Simulation summary

tetragonal (P42/nmc) ZrO2 with Ni on 3.12% of the cation sites and compensating vacancies on 1.56% of the O sites, stress-free, one quasi-random Zr31NiO63 cell by DFT (r2SCAN) (remark: not checked against measurements) → calculated band gap (counting any defect levels) 2.98 eV
gas-phase dissociative electron attachment e⁻ + Sn(SiMe3)Cl3 → SnCl3 + SiMe3⁻ by PBE0-D3(BJ)//ωB97X-D3(BJ) (remark: not checked against measurements) → thermochemical threshold energy at 0 K 2.33 eV